Simulation summary

[r²SCAN] MgRh₂W (P4/mmm): formation enthalpy = -0.3 eV atom⁻¹